{"compound": "Sc3Ru2Ir", "space_group": "P-3m1", "system": "(10-10) facet, slab thickness = 11.7 Å", "method": "DFT (PBEsol)", "D(E) averaged from about 0.2 eV below to about 0.2 eV above EF [states/eV per atom]": 0.609}
{"compound": "MnFe2Ga", "space_group": "Immm", "method": "hybrid DFT (HSE06)", "D(E) averaged from about 0.2 eV below to about 0.2 eV above EF [states/eV per atom]": 0.347, "degree of spin polarisation around EF [%]": -38.80, "maximum local spin moment [μB]": 3.811}
{"compound": "SrPd2P4", "space_group": "I4/mmm", "method": "DFT (LDA)", "D(E) averaged from about 0.2 eV below to about 0.2 eV above EF [states/eV per atom]": 0.176}
{"compound": "Ti4Nb2Mo", "system": "thin film exposing the (001) face, ~12 Å thick ({11-20} of the parent hexagonal lattice), outermost Nb replaced by Ta", "method": "DFT (LDA)", "D(E) averaged from about 0.2 eV below to about 0.2 eV above EF [states/eV per atom]": 1.438}
{"compound": "SrScAs", "space_group": "P4/nmm", "system": "(100) facet, slab thickness = 6.4 Å", "method": "DFT (r2SCAN)", "D(E) averaged from about 0.2 eV below to about 0.2 eV above EF [states/eV per atom]": 0.693}
{"compound": "Nb3V4Sn2", "space_group": "P-3m1", "method": "hybrid DFT (HSE06)", "D(E) averaged from about 0.2 eV below to about 0.2 eV above EF [states/eV per atom]": 0.806}
{"compound": "ScNbRuRh", "space_group": "F-43m", "system": "(110) facet, slab thickness = 8.9 Å", "method": "hybrid DFT (HSE06)", "D(E) averaged from about 0.2 eV below to about 0.2 eV above EF [states/eV per atom]": 0.432}
{"compound": "Fe5Zn", "space_group": "Cmmm", "system": "(010) surface, 17.8 Å film", "method": "DFT (PBEsol)", "D(E) averaged from about 0.2 eV below to about 0.2 eV above EF [states/eV per atom]": 0.952, "degree of spin polarisation around EF [%]": -16.22, "maximum local spin moment [μB]": 2.586}
{"compound": "RhCo4", "space_group": "R-3m", "system": "(10-11) facet, slab thickness = 6.6 Å", "method": "optB88-vdW", "D(E) averaged from about 0.2 eV below to about 0.2 eV above EF [states/eV per atom]": 1.373, "degree of spin polarisation around EF [%]": -53.50, "maximum local spin moment [μB]": 1.937}
{"compound": "Nb3VTe8", "space_group": "R-3m", "system": "sheet, 1 layer", "method": "LDA+SOC", "remark": "not the ground state", "D(E) averaged from about 0.2 eV below to about 0.2 eV above EF [states/eV per atom]": 0.716, "maximum local spin moment [μB]": 1.323, "maximum absolute site-resolved orbital moment m_orb [μB]": 0.022}
{"compound": "MgZrCo", "space_group": "Cmcm", "system": "(110) facet, slab thickness = 12.4 Å", "method": "DFT (PBEsol)", "D(E) averaged from about 0.2 eV below to about 0.2 eV above EF [states/eV per atom]": 0.842}
{"compound": "TiNb3C2P2", "space_group": "P3m1", "method": "DFT (LDA)", "D(E) averaged from about 0.2 eV below to about 0.2 eV above EF [states/eV per atom]": 0.275}
{"compound": "CaMgIn", "space_group": "P4/nmm", "system": "(100) facet, slab thickness = 13.4 Å", "method": "DFT (r2SCAN)", "remark": "doubtful", "D(E) averaged from about 0.2 eV below to about 0.2 eV above EF [states/eV per atom]": 0.484}
{"compound": "Y2Pt6Si", "space_group": "R-3m", "system": "(0001) facet, slab thickness = 5.8 Å", "method": "AM05", "D(E) averaged from about 0.2 eV below to about 0.2 eV above EF [states/eV per atom]": 0.540}
{"compound": "V3W2Mo3", "space_group": "Immm", "system": "(100) surface, 7.7 Å film", "method": "AM05", "D(E) averaged from about 0.2 eV below to about 0.2 eV above EF [states/eV per atom]": 0.918}
{"compound": "Ti2Pt2Pd", "space_group": "P4/mbm", "system": "(100) facet, slab thickness = 3.6 Å", "method": "rMS-RPBEl", "D(E) averaged from about 0.2 eV below to about 0.2 eV above EF [states/eV per atom]": 1.226}